Sc2Zn3O6 (space group R3m, #160), neutral Zn vacancy defect (site 3 of 3), 44-atom simulation cell | optB88-vdW | net spin magnetisation per cell: 1.995 μ_B | maximum local spin moment: 0.300 μ_B